{"compound": "BH2N(C(CH3)(NCH3))(CH3)(ads) on Ni(111)", "method": "rev-vdW-DF2", "shortest bond from adsorbate B to surface Ni [Å]": 2.02, "shortest bond from adsorbate H to surface Ni [Å]": 1.67, "shortest bond from adsorbate N to surface Ni [Å]": 1.96, "B-H bond length within the adsorbate [Å]": 1.30, "B-N bond length within the adsorbate [Å]": 1.51, "longest N-C bond length within the adsorbate [Å]": 1.48}